1. amorphous SiO2 with 4.1 OH per nm², reaction O-[C4H12NSi]* + Hf(MeCp)2Me(OMe) → O-Hf(MeCp)2(OMe)* + [C4H12NSi]Me (Hf(MeCp)2Me(OMe) = methoxo(methyl)bis(methylcyclopentadienyl)hafnium) at a full inhibitor layer of bis(dimethylamino)dimethylsilane (bound by SiMe2(NMe2)2 + H* → SiC4H12N* + C2H7N; 2.1 per nm²), less one molecule per cell,, 1.45 nm² cell: r²SCAN+rVV10 (remark: not checked against measurements; a higher saddle may lie on the way; from a constrained structure, not a true saddle; one patch of a glass that a learned potential made; the reference layer relaxed to a lower form; the slab has a lower form) transition-state energy referenced to the reactants at infinite separation 2.02 eV, activation barrier from the adsorbed state 2.95 eV